Computed values

Within r²SCAN with spin–orbit coupling, negative charge carriers (e⁻) in Cu₂Al₂TeSe₃ [C2, monoclinic] is found to have a thermopower at 600 K for a doping level of 1e+18 cm⁻³ of -359 μV K⁻¹, a thermopower at 600 K for a doping level of 1e+19 cm⁻³ of -176 μV K⁻¹ and a thermopower at 600 K for a doping level of 1e+20 cm⁻³ of -60 μV K⁻¹.

KBi₂CuS₄ [Cmc2₁, orthorhombic] was studied in r2SCAN meta-GGA, where its mean energy of the longitudinal polar phonons equals 26 meV.

orthorhombic Ba₂In₂O₅ (at 600 K) was studied in r2SCAN meta-GGA, where its phonon frequency at which cumulative κ_lat reaches 50% of the total equals 42 1/cm and its phonon frequency at which cumulative κ_lat reaches 90% of the total equals 197 1/cm.

GdZnAsO [P4/nmm, tetragonal] was studied in r2SCAN meta-GGA, where its nearest-neighbour bond length d(Gd–O) equals 2.28 Å and its nearest-neighbour bond length d(Zn–As) equals 2.54 Å.

Within r2SCAN meta-GGA, SrSeO₃ [P2₁/m, monoclinic] is found to have a maximum polar-mode LO frequency ω_LO of 823 1/cm.

Within HSE06 with spin–orbit coupling, negative charge carriers (e⁻) in Ga₂TeSe₄ [I4/m, tetragonal] is found to have a peak relaxation-time-normalized power factor at 300 K with S at least 100 μV K⁻¹ in absolute value of 14 ×10¹⁰ W/(m K² s).

Within r²SCAN and HSE06, YCu3(OH)6Cl3 [P-3m1] is found to have a high-frequency dielectric constant of 3.25, an ionic dielectric constant of 10.3, a refractive index n of 1.80, an optical anisotropy Δn of 0.010, a normal-incidence reflectance below the band gap of 0.082 and an electronic dipole polarizability of 22.7 Å³ per formula unit.

Within r²SCAN+rVV10, Ba2SnSb2 [Cmc21] (at 600 K) is found to have a lattice thermal conductivity along the a axis of 0.86 W/(m K), a lattice thermal conductivity along [010] of 0.49 W/(m K) and a κ_L along c of 0.49 W/(m K).

AgNiIrF6 [P-31c] was studied in r²SCAN+U, where its vib. free energy (50 K) equals 49 meV/atom, its vib. free energy (100 K) equals 46 meV/atom, its vib. free energy (200 K) equals 31 meV/atom, its vib. free energy (298 K) equals 8 meV/atom, its vib. free energy (600 K) equals -103 meV/atom and its vib. free energy (1000 K) equals -307 meV/atom.

La4RuRh2 [C2/m] was studied in r2SCAN meta-GGA, where its energy below which phonons contribute half of the electrical resistivity at 77 K equals 8.4 meV.

Within r²SCAN+U+rVV10, W₂NCl₈ [P1̄, triclinic] is found to have a volume per atom of 24.4 A^3/atom.

Within HSE06 with spin–orbit coupling, Sr4Sn4O11 [Pm] is found to have a Seebeck coefficient at zero doping and 600 K with 1/τ(E) ∝ DOS(E) of -550 μV K⁻¹ and a Seebeck coefficient at zero doping and 900 K with 1/τ(E) ∝ DOS(E) of -385 μV K⁻¹.

MoO₃ [Pc, monoclinic] was studied in r2SCAN meta-GGA, where its powder d_eff equals 10.3 pm/V, its maximum SHG coefficient d for parallel pump and harmonic polarizations equals 12.8 pm/V and its Miller's delta equals 0.111 pm/V.

maricite-type NaFePO₄ was studied in r²SCAN+U, where its Na RMS displacement per axis at 298 K equals 0.113 Å, its Fe RMS displacement per axis at 298 K equals 0.081 Å, its P RMS displacement per axis at 298 K equals 0.069 Å and its O RMS displacement per axis at 298 K equals 0.090 Å.

N 1s core-level photoemission in Ti₂CN [P4/mmm, tetragonal] (reference: TiN, in space group 225) was studied in r2SCAN meta-GGA, where its binding energy relative to the Fermi level equals 396.93 eV, its core-level shift (CLS) equals -0.24 eV, its core-level binding energy shift due to initial-state effects equals -0.22 eV and its screening contribution to the core-level shift equals -0.02 eV.

Hole transport in Zn₄V₂O₉ [P2₁, monoclinic] was studied in HSE06 hybrid DFT, where its thermopower at 600 K for a doping level of 1e+18 cm⁻³ equals 736 μV K⁻¹, its thermopower at 600 K for a doping level of 1e+19 cm⁻³ equals 538 μV K⁻¹, its thermopower at 600 K for a doping level of 1e+20 cm⁻³ equals 340 μV K⁻¹ and its thermopower at 600 K for a doping level of 1e+21 cm⁻³ equals 140 μV K⁻¹.

ordered Ba₀.₅Sr₀.₅Te [P4/mmm, tetragonal] was studied in r²SCAN+rVV10, where its average on-site IFC (Ba) equals 73 N/m, its average on-site IFC (Sr) equals 47 N/m and its average on-site IFC (Te) equals 60 N/m.

enargite-type Cu₃PS₄ was studied in r²SCAN with spin–orbit coupling (remark: The undoped crystal's own electrons and holes change the coefficient by 10 μV/K or more up to 10¹⁸ per cm³ at 900 K, and the second set's often at heavier doping and lower temperature too. Those values hang on the gap, and on giving electrons and holes the same relaxation time. r2SCAN usually makes a gap too narrow. HSE06 gives these bands a gap of 2.24 eV), where its undoped Seebeck coefficient at 900 K equals -183 μV K⁻¹.

Within r2SCAN meta-GGA, CoGaV3Se8 [R3m] (at 300 K) is found to have a size of cubic forces relative to harmonic forces in per cent for classical thermal motion of 17, a four-phonon percentage of the total scattering rate of heat-carrying phonons of 3 and a coherence contribution to lattice thermal conductivity in percent of 2.

Within HSE06 hybrid DFT, NdCdGa [P6̄2m, hexagonal] is found to have an intrinsic carrier concentration at 300 K of 2.7e+20 cm⁻³, an intrinsic carrier concentration at 600 K of 3.1e+20 cm⁻³ and an intrinsic carrier concentration at 900 K of 3.9e+20 cm⁻³.

Within HSE06 with spin–orbit coupling, Ag₂HgSnTe₂S₂ [C2, monoclinic] is found to have an undoped Seebeck coefficient at 300 K of -613 μV K⁻¹, an undoped Seebeck coefficient at 600 K of -354 μV K⁻¹ and an undoped Seebeck coefficient at 900 K of -243 μV K⁻¹.

Within r2SCAN meta-GGA, Mg6In2N [Fm-3m] is found to have an ω_max of 447 1/cm, a mean phonon frequency of 205 1/cm, a Debye temperature Θ_D based on the mean phonon frequency ⟨ω⟩ of 394 K, a maximum phonon gap of 85 1/cm, a phonon zero-point energy E_ZP of 38.2 meV/atom and a c_v at 298 K of 0.523 J/g·K.

Within r2SCAN meta-GGA, MgAgAs-type ErAuSn is found to have a static ε_r of 20.3.

Within r2SCAN meta-GGA, calcium ferrite-type SrSc₂O₄ (at 300 K) is found to have a size of cubic forces relative to harmonic forces in per cent for classical thermal motion of 13, a four-phonon percentage of the total scattering rate of heat-carrying phonons of 4 and a coherence contribution to lattice thermal conductivity in percent of 7.